DFT results

[PBEsol] orthorhombic ordered Na0.75Li0.25Se [Amm2] (remark: without LO-TO splitting): highest phonon wavenumber at q = 0 (without LO–TO splitting) = 362 cm^-1
[LDA+U] monoclinic C14H20CuF12N2O2 [P2/c], 1.5 GPa: net magnetization = 0.02 μ_B/atom
[r2SCAN] hexagonal Zr3Rh2Ga4 [P-6], 4 GPa: volume = 16.7 Å³/atom
[mBEEF] trigonal Ni2AgAl3 [P3m1]: volume = 13.7 Å³/atom
[r2SCAN] monoclinic LiAgHgSnS3Te [Cm]: E_form = -0.48 eV/atom
[PBEsol] monoclinic CuBi2F8 [C2/m]: calculated E_gap = 0.00 eV
[EAM (force field)] tetragonal MoW6Al [P4/mmm]: G_VRH = 119.7 GPa, E_Hill = 309.9 GPa, elastic stiffness c11 = 415.4 GPa, elastic stiffness c12 = 166.7 GPa, elastic stiffness c13 = 174.0 GPa, elastic stiffness c33 = 399.3 GPa
[r2SCAN] monoclinic Cs2CaZn2S4 [C2/m]: volume = 26.7 Å³/atom
[LAK] triclinic Au4TeSeS6 [P1]: strong-absorption onset (α = 10 μm⁻¹) = 1.854 eV, reflectance R at λ = 589 nm = 36.47 %, index of refraction n for 589 nm light = 3.711, imaginary refractive index (589 nm) = 1.083, index of refraction n for 193 nm light = 2.066, imaginary refractive index (193 nm) = 1.534
[PBEsol] Ag2CdSiS2Se2 [C2], -1.6% uniaxial strain along [010]: effective mass of electrons = 0.12 mₑ
[SevenNet-l3i5 (machine-learned potential)] orthorhombic Ti6NbAl5 [Cmmm] (remark: doubtful: it relaxed to a cell whose proportions differ from the given one's by over 8%): volume = 16.6 Å³/atom
[PET-MAD-S 1.6 (machine-learned potential)] orthorhombic Ta7W [Cmmm]: volume = 17.8 Å³/atom
[SevenNet-l3i5 (machine-learned potential)] hexagonal CaCu3Si2 [P6/mmm]: G_VRH = 38.03 GPa, E_Hill = 101.1 GPa, elastic stiffness c11 = 126.9 GPa, elastic stiffness c12 = 71.63 GPa, elastic stiffness c13 = 77.28 GPa, elastic stiffness c33 = 206.6 GPa
[PBEsol] orthorhombic PtAg3Cu4 [Pmm2]: D(E) averaged from about 0.2 eV below to about 0.2 eV above EF = 0.250 states/eV per atom
[BEEF-vdW] monoclinic Y5Si2O12 [C2/m]: D(E) averaged from about 0.4 eV below to about 0.4 eV above EF = 0.555 states/eV per atom
[SevenNet-0 (machine-learned potential)] tetragonal Mn2FeCoN4 [I-4]: bulk modulus B = 243 GPa
[PET-OMat-S (machine-learned potential)] rhombohedral NiAgPt5 [R3m] (remark: without LO-TO splitting): highest phonon wavenumber at q = 0 (without LO–TO splitting) = 234 cm^-1
[r2SCAN] rhombohedral Ag3Ru4 [R-3m], +1% (0001) biaxial strain: volume = 15.4 Å³/atom
[r²SCAN+rVV10] monoclinic TaRh [P21/m]: volume = 15.7 Å³/atom
[HSE06+BSE] SbNO2F6 [Cmmm], at 4 GPa: EB of the lowest-lying direct exciton = 3.135 eV, energy of the first bright exciton = 4.681 eV, reflectance R at λ = 589 nm = 5.081 %, index of refraction n for 589 nm light = 1.582
[r2SCAN] rhombohedral Ba2LaBiO6 [R-3] (remark: doubtful): directional harmonic mean hole mass ⟨1/mh*⟩⁻¹ = 1.443 mₑ
[PBEsol] tetragonal GdAsO4 [I41/a]: directional harmonic mean hole mass ⟨1/mh*⟩⁻¹ = 1.891 mₑ, maximum local spin moment = 6.827 Bohr magnetons
[TASK] WMo2S6, 2D slab: electron affinity χ = 4.13 eV
[rVV10] trigonal NbVS2Se2 [P-3m1] (remark: without LO-TO splitting): highest phonon wavenumber at q = 0 (without LO–TO splitting) = 383 cm^-1